wurtzite Zn0.67Mg0.33O doped with Ce (2.08% of cation sites), charge-compensated by cation vacancies (2.08% of cation sites) (stress-free, one quasi-random Zn30Mg16CeO48 cell) was studied in r²SCAN+rVV10 (remark: this method missed its lab check), where its ε_∞,⊥ equals 3.74 and its high-frequency dielectric constant parallel to the c axis equals 3.81.

wurtzite Ga0.75Sc0.25N with 8.33% Al on the cation sublattice (stress-free, one quasi-random Ga32Sc12Al4N48 cell) was studied in DFT (r2SCAN) (remark: the same calculation in r2SCAN+rVV10 missed its lab check), where its ε_∞,⊥ equals 5.55 and its high-frequency dielectric constant parallel to the c axis equals 5.71.

Within r²SCAN+rVV10, zinc- and titanium-codoped wurtzite AlN, with 8.33% and 8.33% of cation sites occupied, respectively ((0001) film at +2% biaxial strain, one quasi-random Al40Zn4Ti4N48 cell) (remark: this method missed its lab check) is found to have an ε_∞,⊥ of 4.76 and a high-frequency dielectric constant parallel to the c axis of 5.13.

wurtzite GaN with 8.33% Y on the cation sublattice ((0001) film at -3% biaxial strain, one quasi-random Ga44Y4N48 cell) was studied in DFT (r2SCAN) (remark: the same calculation in r2SCAN+rVV10 missed its lab check), where its ε_∞,⊥ equals 5.41 and its high-frequency dielectric constant parallel to the c axis equals 5.77.